CuPd5In2SnSb (Pm)
functional: r2SCAN
mean distance from Cu to its 11 nearest neighbours: 2.897 Å
mean distance from Pd to its 11 nearest neighbours: 2.843 Å